Calculations on BiMg₂SrSb (Cmcm) with SCAN+rVV10 (remark: doubtful: the gap is so narrow that the bands may be inverted) yield a hole effective mass (harmonic mean over directions) of 0.271 m0. With HSE06 hybrid DFT, we obtain for AuRb₂F (R-3m) a calculated energy gap of 2.37 eV. With r2SCAN meta-GGA, we obtain for Pt2CdAl (P4/mmm) a c-axis resistivity scaling figure of merit (ρ_0λ) of 10.31 10⁻¹⁶ Ω m². With DFT-LDA, we obtain for FePd2Cu (P4/mmm) an average DOS within approximately ±0.2 eV of the Fermi level of 0.728 states/eV per atom, a mean Fermi velocity ⟨v_F⟩ of 4.142 10⁵ m/s, an electron spin polarization in an energy window around E_F of -54.65 % and a maximum local spin moment of 2.897 Bohr magnetons. Calculations on ordered InSe₀.₇₅S₀.₂₅ (R3m) with DFT-LDA yield a formation energy per atom of -0.53 eV atom⁻¹. Calculations on LiSi₂P₃ (Imm2) (sheared by +1.5% between the [001] and [100] axes) with SOGGA11-X yield a calculated energy gap of 2.62 eV. With PET-OMat-S (machine-learned potential), we obtain for GaZnScO₄ (Imma) a volume of 11.6 Å³/atom. With r2SCAN meta-GGA, we obtain for ZnSiN2 (I-42d) (+3% biaxial strain in the (110) plane, other dimensions held) a calculated energy gap of 3.29 eV. Calculations on Pt2AgAu (P2/m) (+1% biaxial strain in the (001) plane) with SOGGA (remark: without LO-TO splitting) yield a highest-frequency Γ mode without LO–TO splitting of 202 cm-1. Calculations on Ge₂Sb₂S₂Te₃ (R3m) with rev-vdW-DF2 yield a volume of 28.6 Å³/atom. Calculations on BaPd2Al (Pmmn) with r2SCAN meta-GGA yield a ρ of 6.550 g/cm3, a mean nearest-neighbour distance of 2.760 Å, a cell length a of 4.330 Å, a b-axis lattice constant of 7.013 Å, a c-axis length of 6.297 Å and a mean bond length between the Ba site and its 14 nearest neighbours of 3.589 Å. With r2SCAN meta-GGA, we obtain for AlCa₂LiO₄ (I-42m) a formation energy per atom of -2.89 eV atom⁻¹. Calculations on TaB₃ (C2/m) with DFT-LDA yield a volume of 9.5 Å³/atom. With r2SCAN meta-GGA, we obtain for ThCa₂S₄ (Cmmm) (ε_[001] = -1.5%, uniaxial) a volume of 27.3 Å³/atom. With PET-OMAD-S (machine-learned potential), we obtain for NbTaK₂O₆ (R3m) (remark: without LO-TO splitting) a highest-frequency Γ mode without LO–TO splitting of 884 cm-1. With r²SCAN+SOC, we obtain for MoSi₂C₃ (P6₃mc) a volume of 11.2 Å³/atom.